Computed values

Cs2CrZrN4 (space group I-4) | DFT-PBE | volumetric mass density 4.67 g cm⁻³ | energy above the convex hull of competing phases 32 meV/atom | cohesion energy 4.77 eV atom⁻¹
triclinic Al2 Cr2 S5 (space group P1) | DFT-r2SCAN | volumetric mass density 2.97 g cm⁻³